| crystal | symmetry | functional | density of states within about 0.4 eV of the Fermi level [states/eV per atom] |
|---|---|---|---|
| BiInSb2Te6 | P1 | rVV10 | 0.215 |